Simulation summary

Q: What does r2SCAN give for the point defect Au_Co (q = 0) in ScCo₄Au intermetallic [F-43m] (24-atom simulation cell)?
A: The mean outward shift of the defect site's first shell of neighbours is 0.111 Å and the largest shift of a host atom is 0.127 Å.

Task: estimate the PBEsol result for the (1 1 1) face of VRu₃ intermetallic [Pm-3m] (film 8.7 angstroms in thickness).
Answer: surface energy 2.50 J/m²

Task: estimate the r²SCAN+rVV10 result for Ir2Si [Pnma].
Answer: density of states within about 0.4 eV of the Fermi level 0.442 states/eV per atom

Q: What does r2SCAN give for the (10-10) face of MoPt₅ intermetallic [P-62m] (film 8.3 angstroms in thickness)?
A: The density of states within about 0.2 eV of the Fermi level is 1.150 states/eV per atom.

Task: estimate the HISS result for the (010) surface of MgCdSSe [Pmc21] (7.2 Å film).
Answer: electron affinity 3.70 eV

Task: estimate the rVV10 result for Bi substituting for Te (site 2 of 2) in TaTe2H [R3m] (1 in 32).
Answer: substitution energy 1.59 eV

Task: estimate the r²SCAN+D3(BJ)-ATM result for the (1 0 0) face of strontium cadmium arsenide Sr₂CdAs₂ [Cmc2₁] (film 6.6 angstroms in thickness).
Answer: theoretical band gap 0.65 eV

Q: What does r2SCAN give for an ultrathin sheet of aluminum selenide Al₂Se₅ [C2/m] (number of layers: 4)?
A: The ionization potential is 5.50 eV.

Q: What does PBEsol give for a (11-20)-cut slab of magnesium palladium antimonide Mg₂Pd₃Sb (thickness: approx. 9 Å, indexing: ordered cell, substitution: Li for outermost Mg)?
A: The work function is 4.30 eV.

Task: estimate the HISS result for a (11-20)-cut slab of strontium bismuth oxide SrBiO₃ (thickness: approx. 12 Å, indexing: ordered cell, substitution: S for outermost O).
Answer: theoretical band gap 2.14 eV

Task: estimate the r2SCAN result for the point defect Ga_Ge (site 1 of 8) in yttrium iron germanide Y₄FeGe₈ [Pmm2] (substituted fraction x = 1/16).
Answer: density of states within about 0.4 eV of the Fermi level 0.420 states/eV per atom, spin polarisation near the Fermi level -19.96 % and largest spin moment on one atom 2.212 μB

Task: estimate the HSE06 result for the point defect Se_As in Cs₂In₂As₂O [C2/m] (substituted fraction x = 1/8) (remark: doubtful: it includes the strain energy of another functional's geometry).
Answer: substitution energy -0.18 eV

Task: estimate the HSE06 result for a (11-20)-cut slab of platinum nickel oxide PtNiO₂ (thickness: approx. 7 Å, indexing: ordered cell, substitution: Cr for outermost Ni).
Answer: density of states within about 0.2 eV of the Fermi level 0.191 states/eV per atom and spin polarisation near the Fermi level 79.40 %

Q: What does rMS-RPBEl give for the point defect S_O in Ba₂ScAsO₆ [Fm-3m] (substituted fraction x = 1/24) (remark: doubtful: it includes the strain energy of another functional's geometry)?
A: The substitution energy is 4.02 eV.

Task: estimate the PBEsol+DMFT result for the point defect Bi_Cu in barium copper oxide Ba₂CuO₃ [Immm] (20% Bi substitution).
Answer: largest lasting moment of a d shell in the paramagnet 0.339 μB and largest instantaneous moment of a d shell 0.857 μB

Task: estimate the r2SCAN result for Zn substituting for Sn in Fe3Sn [P63/mmc] (1 in 6).
Answer: density of states within about 0.4 eV of the Fermi level 0.516 states/eV per atom, spin polarisation near the Fermi level -29.83 %, net spin moment of the cell 45.19 μB and largest spin moment on one atom 2.619 μB